Calculated properties

formula; space group; method; magnetization M [Bohr magnetons per atom]
AlFeMn6O2; #225; r²SCAN; 2.3